Computed values

PBEsol predicts that the (001) surface of ZrNF in P21/c (5.3 Å film) has an EA of 1.51 eV.